Relaxed structures from a DFT study of randomly placed Sb atoms on Si sites in NiSi (Pnma); 3.1 per 100 lattice sites, or 6% of the Si sites

They can include metastable forms, forms that only their symmetry keeps from distorting, and reference structures, such as a clean host or a free molecule. Many lattices were held, and may come from another functional. Learned potentials proposed many of the starting structures, and made any amorphous part.

A periodic cell (96 Ni, 6 Sb and 90 Si atoms), relaxed in PBEsol with the lattice free:
192
Lattice="-0.0056 6.7704 -11.1325 -10.3045 -6.7663 -5.5689 -10.2978 6.7651 5.5579" pbc="T T T"
Ni -10.379 -0.854 -14.979
Si -11.96 0.857 -14.432
Si -13.771 2.556 -13.443
Si -8.742 2.592 -13.398
Ni -10.299 0.872 -12.885
Ni -15.417 4.217 -12.872
Ni -5.088 4.21 -12.882
Ni -10.295 4.273 -12.894
Ni -12.801 0.84 -12.207
Ni -12.848 4.247 -12.196
Ni -7.674 4.206 -12.185
Ni -7.735 0.845 -12.122
Si -11.27 2.564 -11.667
Si -16.394 5.917 -11.652
Si -11.234 -0.863 -11.631
Si -6.042 2.529 -11.605
Si -11.259 5.897 -11.586
Si -6.038 5.873 -11.617
Si -14.459 0.81 -10.666
Si -9.431 0.847 -10.667
Si -14.512 4.193 -10.686
Si -9.425 4.195 -10.709
Si -4.189 4.19 -10.685
Si -9.41 -2.547 -10.635
Ni -18.237 5.902 -10.265
Ni -12.912 -0.882 -10.099
Ni -7.801 -0.837 -10.091
Ni -12.928 2.536 -10.093
Ni -7.736 2.545 -10.138
Ni -7.826 5.778 -10.147
Ni -12.917 5.931 -10.084
Ni -2.599 5.915 -10.092
Ni -10.46 2.529 -9.489
Ni -15.344 5.92 -9.45
Ni -10.346 -4.222 -9.381
Ni -10.366 -0.853 -9.412
Ni -15.418 2.429 -9.421
Ni -5.184 2.542 -9.383
Ni -5.089 5.843 -9.428
Ni -10.369 5.9 -9.4
Si -11.993 0.813 -8.852
Si -6.742 0.809 -8.876
Sb -17.085 4.216 -8.89
Sb -17.135 7.582 -8.885
Sb -6.772 7.611 -8.904
Si -11.959 -2.549 -8.824
Si -12 4.236 -8.846
Si -1.656 4.213 -8.831
Si -6.723 4.254 -8.85
Si -11.931 7.581 -8.801
Si -13.793 -0.853 -7.878
Si -8.661 -0.856 -7.9
Si -13.778 2.521 -7.856
Si -3.494 2.541 -7.872
Si -8.719 5.88 -7.858
Si -3.447 5.896 -7.865
Si -13.762 9.292 -7.86
Si -8.726 9.338 -7.852
Sb -8.696 2.551 -7.822
Si -19.125 5.902 -7.761
Si -13.752 5.926 -7.842
Ni -10.262 -2.531 -7.314
Ni -10.339 0.727 -7.304
Ni -5.099 0.847 -7.302
Ni -15.395 0.858 -7.301
Ni -5.08 4.241 -7.29
Ni -10.367 4.307 -7.287
Ni -10.255 7.611 -7.31
Ni -10.273 11.019 -7.317
Ni -15.323 4.232 -7.212
Ni -15.332 7.585 -7.227
Ni -4.993 7.613 -7.249
Ni -12.84 -2.535 -6.62
Ni -7.697 -2.511 -6.629
Ni -12.847 0.821 -6.622
Ni -7.637 0.753 -6.576
Ni -18.029 4.218 -6.559
Ni -12.838 4.222 -6.605
Ni -2.523 4.205 -6.606
Ni -7.601 4.355 -6.558
Ni -12.814 7.621 -6.595
Ni -7.731 7.586 -6.585
Ni -12.814 10.999 -6.639
Ni -7.695 10.961 -6.628
Si -11.235 -4.206 -6.053
Si -6.098 -0.834 -6.076
Si -11.27 2.511 -6.108
Si -11.232 9.309 -6.064
Si -11.235 12.706 -6.07
Si -11.254 -0.884 -6.018
Si -16.373 2.538 -6.02
Si -6.035 2.548 -6.045
Si -16.369 5.913 -5.994
Si -11.249 5.95 -6.02
Si -6.024 5.961 -6.009
Si -6.075 9.266 -6.042
Si -9.435 -5.884 -5.105
Si -14.521 -2.489 -5.119
Si -9.413 -2.501 -5.11
Si -14.534 0.848 -5.09
Si -9.379 0.808 -5.117
Si -4.24 0.877 -5.086
Si -4.217 4.232 -5.081
Si -9.381 4.264 -5.11
Si -14.515 7.61 -5.057
Si -9.431 7.585 -5.097
Si -9.434 10.955 -5.128
Si -14.506 4.216 -5.043
Ni -7.834 -4.101 -4.573
Ni -12.926 2.513 -4.551
Ni -7.734 2.553 -4.581
Ni -7.836 9.174 -4.577
Ni -12.917 -4.21 -4.527
Ni -7.766 -0.861 -4.515
Ni -12.945 -0.841 -4.528
Ni -18.082 2.526 -4.522
Ni -2.635 2.539 -4.506
Ni -12.933 5.94 -4.531
Ni -7.768 5.946 -4.517
Ni -12.913 9.297 -4.529
Ni -10.413 2.521 -3.967
Ni -10.366 -4.2 -3.838
Ni -15.502 -0.836 -3.822
Ni -10.355 -0.842 -3.826
Ni -5.212 -0.755 -3.765
Ni -15.507 2.524 -3.828
Ni -5.2 2.556 -3.817
Ni -15.487 5.905 -3.82
Ni -10.358 5.929 -3.824
Ni -5.167 5.946 -3.822
Ni -10.362 9.289 -3.839
Si -11.942 4.233 -3.353
Si -11.974 -2.516 -3.278
Si -11.975 0.83 -3.286
Si -6.766 0.831 -3.285
Si -17.11 0.853 -3.256
Si -17.129 4.228 -3.297
Si -6.744 4.294 -3.303
Si -11.964 7.615 -3.258
Si -6.802 -2.528 -3.232
Si -1.638 0.919 -3.196
Si -6.794 7.6 -3.237
Si -13.789 2.523 -2.358
Si -8.639 -0.87 -2.312
Si -13.812 -0.842 -2.309
Si -3.494 -0.81 -2.253
Si -18.95 2.55 -2.312
Si -3.513 2.546 -2.292
Si -13.781 5.929 -2.336
Si -8.647 5.961 -2.321
Si -8.714 9.244 -2.274
Sb -8.693 2.549 -2.249
Ni -15.433 4.223 -1.82
Ni -10.324 0.731 -1.729
Ni -15.409 0.854 -1.75
Ni -5.114 0.871 -1.703
Ni -5.099 4.255 -1.742
Ni -10.316 4.356 -1.717
Ni -10.277 7.601 -1.734
Ni -10.282 10.936 -1.734
Ni -12.735 4.213 -1.192
Ni -18.013 0.855 -1.062
Ni -12.828 0.852 -1.075
Ni -7.623 0.735 -0.986
Ni -2.527 0.877 -1.02
Ni -7.636 4.37 -1
Ni -12.846 7.622 -1.048
Ni -7.676 7.622 -1.034
Si -16.442 2.525 -0.544
Si -11.207 2.524 -0.51
Si -6.063 2.582 -0.471
Si -6.049 5.962 -0.461
Si -11.238 9.277 -0.455
Si -11.24 5.979 -0.441
Si -14.502 0.857 0.428
Si -9.39 0.807 0.465
Si -4.198 0.861 0.489
Sb -14.441 4.256 0.486
Si -9.401 4.3 0.484
Si -9.379 7.623 0.484
Ni -7.831 2.656 0.978
Ni -12.83 2.437 1.069
Ni -7.766 5.954 1.056
Ni -12.862 6.064 1.111
Ni -10.338 2.538 1.701
Ni -5.12 2.646 1.711
Ni -15.459 2.514 1.765
Ni -10.35 5.955 1.762
Si -11.931 4.242 2.287
Si -6.807 4.255 2.308
Si -8.646 5.919 3.267
Ni -10.241 7.632 3.833

A periodic cell (96 Ni, 6 Sb and 90 Si atoms), relaxed in PBEsol with the lattice free:
192
Lattice="-0.0027 -0.0014 -11.1458 -10.3005 -10.1455 -0.0035 -10.3026 10.1477 -0.0014" pbc="T T T"
Si -14.539 -5.94 -10.694
Si -9.378 -5.92 -10.673
Si -14.473 -2.586 -10.684
Si -9.382 -2.508 -10.665
Si -4.234 -2.528 -10.665
Si -4.232 0.823 -10.668
Si -9.37 0.875 -10.681
Si -9.369 4.218 -10.676
Si -14.544 4.254 -10.653
Si -9.428 -9.286 -10.618
Si -14.45 0.898 -10.595
Si -9.389 7.545 -10.623
Ni -12.873 -4.247 -10.16
Ni -7.78 -7.581 -10.09
Ni -7.783 -4.199 -10.122
Ni -2.628 -0.867 -10.094
Ni -12.877 -0.833 -10.143
Ni -7.78 -0.83 -10.099
Ni -7.765 2.525 -10.106
Ni -2.647 2.517 -10.104
Ni -12.911 2.588 -10.095
Ni -12.953 5.915 -10.084
Ni -7.774 5.86 -10.096
Ni -18.172 -0.835 -9.993
Ni -15.587 -4.23 -9.509
Ni -10.346 -7.61 -9.402
Ni -10.334 -4.241 -9.434
Ni -5.202 -4.194 -9.412
Ni -15.569 -0.867 -9.405
Ni -10.332 -0.789 -9.417
Ni -5.203 -0.846 -9.408
Ni -5.2 2.513 -9.419
Ni -15.502 2.557 -9.385
Ni -10.327 2.563 -9.411
Ni -10.352 5.879 -9.38
Ni -10.357 9.27 -9.41
Si -11.914 -5.975 -8.906
Si -6.789 -5.881 -8.888
Si -11.808 -2.529 -8.95
Si -1.658 0.826 -8.864
Si -11.887 0.925 -8.876
Si -17.189 -2.567 -8.843
Si -6.812 -2.518 -8.847
Si -6.806 0.84 -8.837
Si -17.138 0.878 -8.823
Si -11.949 4.242 -8.825
Si -6.81 4.184 -8.839
Si -11.96 7.591 -8.85
Si -8.642 -7.584 -7.898
Si -8.65 -4.2 -7.924
Si -3.509 -0.861 -7.899
Si -8.655 -0.832 -7.888
Si -8.643 2.524 -7.889
Si -3.503 2.482 -7.902
Si -13.802 2.588 -7.886
Si -13.813 5.936 -7.888
Si -8.646 5.869 -7.882
Sb -13.831 -4.248 -7.829
Si -18.984 -0.856 -7.82
Sb -13.805 -0.819 -7.794
Ni -10.256 -9.306 -7.363
Ni -10.289 -5.919 -7.373
Ni -15.57 -2.561 -7.271
Ni -10.24 -2.52 -7.303
Ni -5.113 -2.513 -7.325
Ni -5.117 0.827 -7.313
Ni -10.244 0.877 -7.302
Ni -15.48 0.967 -7.268
Ni -5.166 4.072 -7.278
Ni -10.248 4.226 -7.316
Ni -15.404 4.28 -7.336
Ni -10.265 7.57 -7.344
Ni -7.613 -5.865 -6.722
Ni -12.78 -6.063 -6.579
Ni -7.697 -2.519 -6.632
Ni -7.695 0.833 -6.618
Ni -2.557 0.802 -6.64
Ni -17.991 0.87 -6.62
Ni -12.76 1.009 -6.569
Ni -7.688 4.185 -6.619
Ni -12.821 4.251 -6.631
Ni -12.847 7.605 -6.638
Ni -7.716 7.555 -6.626
Ni -12.69 -2.519 -6.48
Si -11.264 -7.705 -6.094
Si -11.25 -4.212 -6.074
Si -6.066 -4.178 -6.066
Si -0.96 -0.866 -6.14
Si -16.403 -0.831 -6.076
Si -16.363 2.631 -6.052
Si -11.239 5.91 -6.069
Si -11.174 -0.79 -6.02
Si -6.086 -0.847 -6.048
Si -6.098 2.461 -6.005
Si -11.183 2.586 -6.028
Si -6.097 5.838 -6.039
Si -19.706 0.825 -5.165
Si -14.498 -2.608 -5.099
Si -9.377 -2.493 -5.088
Si -4.231 -2.525 -5.11
Si -4.225 0.822 -5.094
Si -14.489 0.913 -5.078
Si -9.37 0.855 -5.075
Si -4.208 4.144 -5.089
Si -9.375 4.214 -5.103
Si -14.503 4.316 -5.145
Si -9.428 7.559 -5.146
Sb -9.377 -5.863 -5.042
Ni -7.756 -7.566 -4.571
Ni -18.099 -0.976 -4.618
Ni -12.904 -4.268 -4.512
Ni -7.701 -4.082 -4.486
Ni -2.633 -0.873 -4.534
Ni -12.902 -0.793 -4.525
Ni -7.763 -0.838 -4.516
Ni -7.781 2.51 -4.51
Ni -2.619 2.487 -4.512
Ni -12.896 2.593 -4.518
Ni -12.924 5.939 -4.537
Ni -7.789 5.87 -4.548
Ni -10.452 9.287 -3.987
Ni -15.453 -4.321 -3.858
Ni -15.4 -0.945 -3.896
Ni -15.405 2.716 -3.859
Ni -10.366 5.897 -3.858
Ni -10.414 -7.733 -3.811
Ni -5.184 -4.199 -3.837
Ni -10.406 -4.086 -3.757
Ni -10.344 -0.82 -3.817
Ni -5.184 -0.847 -3.829
Ni -5.194 2.495 -3.817
Ni -10.339 2.555 -3.825
Si -11.971 -5.952 -3.252
Si -6.793 -5.853 -3.254
Si -17.029 -2.652 -3.348
Si -11.985 -2.497 -3.272
Sb -16.984 0.872 -3.338
Si -11.94 0.884 -3.273
Si -6.793 4.19 -3.276
Si -11.951 4.264 -3.257
Si -11.973 7.592 -3.266
Si -6.781 -2.473 -3.212
Si -6.799 0.832 -3.25
Si -1.703 0.8 -3.248
Si -8.664 5.824 -2.375
Si -8.735 -7.533 -2.303
Si -13.761 -4.271 -2.312
Si -8.657 -4.173 -2.279
Sb -19.086 -0.915 -2.251
Si -3.505 -0.862 -2.295
Si -13.757 -0.825 -2.315
Si -8.656 -0.824 -2.293
Si -8.653 2.535 -2.304
Si -3.494 2.505 -2.298
Si -13.729 2.615 -2.314
Si -13.807 5.927 -2.312
Ni -15.338 -2.657 -1.831
Ni -5.094 4.174 -1.759
Ni -10.346 -9.228 -1.684
Ni -10.281 -5.887 -1.74
Ni -10.266 -2.496 -1.731
Ni -5.096 -2.529 -1.723
Ni -5.106 0.833 -1.733
Ni -10.258 0.877 -1.74
Ni -15.234 1.015 -1.666
Ni -10.265 4.231 -1.738
Ni -15.407 4.264 -1.723
Ni -10.348 7.428 -1.689
Ni -7.693 -5.898 -1.059
Ni -12.816 -2.527 -1.067
Ni -12.801 0.876 -1.05
Ni -7.678 4.202 -1.058
Ni -12.83 -5.94 -1.047
Ni -7.679 -2.504 -1.029
Ni -2.537 0.821 -1.035
Ni -7.678 0.855 -1.046
Ni -18.062 1.038 -0.985
Ni -12.841 4.26 -1.03
Ni -7.712 7.37 -1.045
Ni -12.845 7.593 -1.041
Si -11.246 -7.571 -0.45
Si -11.208 -4.206 -0.511
Si -6.081 -4.206 -0.477
Sb -16.408 -0.853 -0.544
Si -0.953 -0.889 -0.47
Si -11.207 -0.813 -0.5
Si -6.079 -0.837 -0.469
Si -6.069 2.519 -0.48
Si -11.224 2.561 -0.478
Si -6.056 5.851 -0.52
Si -16.358 2.607 -0.426
Si -11.254 5.85 -0.404

A periodic cell (96 Ni, 6 Sb and 90 Si atoms), relaxed in PBEsol with the lattice free:
192
Lattice="5.1534 0.0052 -11.1225 10.3119 6.7465 5.5605 5.1608 -13.5084 0.0093" pbc="T T T"
Si 6.064 -2.54 -10.637
Ni 7.691 -7.571 -10.079
Ni 7.653 -4.2 -10.069
Ni 7.673 -0.878 -10.072
Ni 10.256 -4.206 -9.362
Ni 5.101 -0.862 -9.38
Ni 10.255 -11.059 -9.338
Ni 10.215 -7.453 -9.325
Si 8.678 -9.275 -8.86
Si 13.786 -9.261 -8.836
Si 8.622 -5.855 -8.808
Si 8.65 -2.539 -8.806
Si 8.644 0.755 -8.785
Si 6.831 -7.584 -7.882
Si 6.788 -4.218 -7.863
Si 11.976 -4.191 -7.863
Si 6.797 -0.88 -7.86
Si 11.969 -0.885 -7.878
Si 11.963 -11.018 -7.808
Si 11.962 -7.531 -7.838
Ni 10.382 -9.27 -7.326
Ni 15.427 -9.213 -7.285
Ni 15.54 -5.877 -7.295
Ni 10.357 -5.835 -7.311
Ni 5.188 -2.555 -7.31
Ni 10.354 -2.545 -7.298
Ni 10.296 0.709 -7.257
Ni 5.207 0.801 -7.308
Ni 7.88 -9.27 -6.695
Ni 12.918 -9.279 -6.63
Ni 7.777 -5.88 -6.615
Ni 12.955 -5.854 -6.595
Ni 7.766 -2.554 -6.602
Ni 12.946 -2.526 -6.591
Ni 7.774 0.794 -6.589
Ni 12.997 4.327 -6.557
Ni 12.991 0.704 -6.541
Si 9.462 -10.967 -6.062
Si 14.517 -7.551 -6.082
Si 9.411 -7.55 -6.122
Si 4.209 -0.868 -6.066
Si 9.353 2.513 -6.066
Si 9.386 -4.204 -6.021
Si 14.561 -4.196 -6.028
Si 9.386 -0.915 -6.003
Si 14.578 -0.884 -6.009
Si 14.556 2.517 -6.023
Si 14.587 5.921 -6.037
Si 11.239 -9.283 -5.111
Si 6.082 -5.874 -5.1
Si 11.242 -5.874 -5.126
Si 16.388 -5.903 -5.095
Si 6.057 -2.55 -5.113
Si 11.246 -2.538 -5.084
Si 16.419 -2.521 -5.076
Si 6.066 0.802 -5.105
Si 11.243 0.79 -5.068
Si 16.382 0.833 -5.068
Si 11.223 4.244 -5.119
Sb 6.129 -9.256 -5.003
Ni 12.851 -7.579 -4.577
Ni 18.032 -7.593 -4.552
Ni 7.785 -11.047 -4.504
Ni 7.776 -7.453 -4.521
Ni 7.683 -4.204 -4.52
Ni 12.85 -4.199 -4.52
Ni 18.01 -4.231 -4.535
Ni 2.516 -0.861 -4.529
Ni 7.706 -0.886 -4.548
Ni 12.85 -0.874 -4.5
Ni 7.667 2.502 -4.549
Ni 12.836 2.518 -4.537
Ni 10.22 -7.569 -3.946
Ni 15.328 -7.59 -3.912
Ni 5.013 -0.876 -3.906
Ni 10.294 2.52 -3.871
Ni 10.282 -10.991 -3.847
Ni 5.048 -7.449 -3.765
Ni 5.1 -4.219 -3.822
Ni 10.297 -4.224 -3.819
Ni 15.445 -4.188 -3.83
Ni 10.268 -0.873 -3.802
Ni 15.433 -0.852 -3.815
Ni 15.418 2.501 -3.824
Si 13.859 -9.358 -3.332
Si 8.702 -9.271 -3.335
Si 19.013 -5.894 -3.287
Si 13.857 -5.838 -3.304
Si 3.462 -2.56 -3.262
Si 8.728 -2.591 -3.265
Si 13.808 -2.531 -3.253
Si 3.481 0.813 -3.252
Si 13.811 0.83 -3.267
Si 8.724 0.867 -3.31
Si 13.861 4.162 -3.313
Si 8.679 -5.84 -3.226
Si 6.824 -10.995 -2.314
Si 6.819 -7.513 -2.332
Si 6.809 -4.223 -2.31
Si 11.986 -4.189 -2.297
Si 17.14 -4.191 -2.332
Si 1.643 -0.86 -2.305
Si 11.975 -0.844 -2.301
Si 6.81 2.508 -2.341
Si 11.953 2.5 -2.335
Sb 11.937 -7.621 -2.239
Sb 17.081 -7.608 -2.235
Sb 6.769 -0.86 -2.234
Ni 5.182 -9.26 -1.786
Ni 15.49 -2.51 -1.771
Ni 15.515 0.826 -1.75
Ni 10.293 -9.405 -1.71
Ni 5.198 -5.861 -1.721
Ni 10.327 -5.796 -1.684
Ni 15.454 -5.797 -1.696
Ni 5.111 -2.642 -1.705
Ni 10.379 -2.528 -1.708
Ni 10.363 0.805 -1.731
Ni 5.12 0.927 -1.713
Ni 10.288 4.117 -1.714
Ni 7.833 -9.233 -1.192
Ni 12.987 -9.434 -0.982
Ni 7.795 -5.871 -1.023
Ni 12.968 -5.821 -0.973
Ni 18.148 -5.801 -1.002
Ni 7.838 -2.645 -0.969
Ni 2.598 -2.535 -1.04
Ni 12.936 -2.507 -1.027
Ni 2.604 0.81 -1.042
Ni 7.833 0.942 -0.987
Ni 12.912 0.864 -1.048
Ni 12.969 4.08 -0.999
Si 9.402 -7.578 -0.485
Si 14.541 -7.605 -0.456
Si 4.179 -7.525 -0.516
Si 14.486 -4.19 -0.456
Si 4.206 -0.862 -0.467
Si 14.474 -0.785 -0.504
Si 14.559 2.489 -0.463
Si 9.308 -10.99 -0.448
Si 4.195 -4.24 -0.419
Si 9.428 -4.199 -0.394
Si 9.404 -0.859 -0.44
Si 9.455 2.478 -0.426
Si 6.074 -12.705 0.481
Sb 6.136 -9.253 0.534
Si 11.226 -9.337 0.484
Si 6.082 -5.863 0.477
Si 11.255 -5.888 0.532
Si 16.409 -5.89 0.491
Si 6.081 -2.571 0.49
Si 11.262 -2.529 0.496
Si 11.242 0.821 0.499
Si 6.067 0.852 0.479
Si 11.238 4.188 0.502
Ni 12.839 -7.629 1.046
Ni 7.688 -0.862 1.044
Ni 7.732 2.508 1.035
Ni 7.702 -11.112 1.122
Ni 7.767 -7.459 1.084
Ni 7.7 -4.225 1.074
Ni 12.841 -4.201 1.091
Ni 12.841 -0.828 1.068
Ni 12.831 2.503 1.054
Ni 10.278 -7.606 1.724
Ni 15.448 -7.583 1.728
Ni 5.119 -0.875 1.724
Ni 4.999 2.516 1.688
Ni 15.354 -4.318 1.813
Ni 10.303 -4.193 1.78
Ni 10.294 -0.877 1.759
Ni 10.267 2.508 1.764
Si 13.789 -5.951 2.315
Si 8.702 -5.855 2.348
Si 8.677 -2.535 2.323
Si 13.786 -2.506 2.327
Si 8.727 0.769 2.281
Si 13.776 0.877 2.346
Si 8.73 4.256 2.266
Si 11.954 -7.608 3.252
Si 11.997 -4.22 3.3
Si 11.968 -0.842 3.29
Sb 6.781 2.508 3.335
Si 11.95 2.527 3.271
Ni 15.524 -5.93 3.825
Ni 10.385 -2.539 3.838
Ni 10.36 0.826 3.845
Ni 10.365 4.202 3.831
Ni 12.931 -5.95 4.517
Ni 12.957 -2.523 4.54
Ni 12.904 0.868 4.537
Si 14.498 -4.27 5.024
